Simulation summary

Pd4AuCuSn4 [Pm], +3.6% uniaxial strain along [010], other dimensions held
functional: DFT (r2SCAN)
density of states within about 0.2 eV of the Fermi level: 0.338 states/eV per atom
energy relative to the unstrained cell: 11.75 meV/atom
uniaxial stress, positive in tension: 5.240 GPa

Co2 Ge3 Ti3 W1 [Amm2]
functional: HISS
calculated band gap: 0.0 eV

GaAl4B3N8 [P3m1]
functional: rev-vdW-DF2
hole mass (harmonic mean over directions): 0.540 m_e

Ge2 Hf1 O6 Sr1 [F-43m], cell parameters taken from SrHfPb2O6
functional: PBE0
calculated band gap: 3.9 eV

Li14 Mn2 O9 [P-3], +3% (0001) biaxial strain, out-of-plane dimension fixed
functional: hybrid DFT (HSE06)
calculated band gap: 3.7 eV

In4Se3 (tetraindium triselenide) [Pnnm], +1.8% shear deformation between [010] and [001]
functional: hybrid DFT (HSE06)
calculated smallest direct gap: 0.742 eV
energy relative to the unstrained cell: 0.623 meV/atom
shear stress: 0.383 GPa
lab value: unstrained In4Se3 (orthorhombic, Pnnm): band gap = 0.64 eV (direct)

Cu1 Sc3 [Cmcm]
functional: DFT-PBEsol
calculated band gap: 0.0 eV

Al1 Ru3 Sn1 Y1 [P63/mmc]
functional: DFT-PBEsol
density of states within about 0.4 eV of the Fermi level: 1.137 states/eV per atom

Bi2 Ge1 La1 [P4/mmm]
functional: DFT (r2SCAN)
volume: 28 Å³/atom

Ti4Mn3Rh [P4/mmm]
functional: MACE-MPA-0 (machine-learned potential)
shear modulus (Hill average): 73.12 GPa
Young's modulus (Hill average): 192.1 GPa
elastic constant C11: 313.8 GPa
elastic constant C12: 92.14 GPa
elastic constant C13: 107.3 GPa
elastic constant C33: 305.4 GPa

Ge1 Ru2 Si1 [P21], -1.2% isotropic strain within the (010) plane
functional: PET-OMAD-S+D3(BJ) (machine-learned potential)
volume: 13 Å³/atom

Al3 Ga4 N3 Sb4 [R3m]
functional: DFT-PBEsol
volume: 20 Å³/atom